Computed values

compound; case; method; remark; bond length C-H [Å]; shortest bond length C-C [Å]; longest bond length C-C [Å]; height above the adsorbate-free surface's top heavy atom [Å]
AlN(0001) surface with 3/4 of the topmost Al atoms terminated by NH2 and the remaining 1/4 by NH3; "C atom (in C4HF5; bonded to H and 2 C) of reacted hexafluorobutadiene (split into C4HF5 (with H from the slab, on N) and F (with no bond to the surface)), surface concentration Γ = 1.00 nm⁻²"; r2SCAN+rVV10; "the slab has an unscreened polarization field; other products may be lower"; 1.08; 1.32; 1.51; 2.3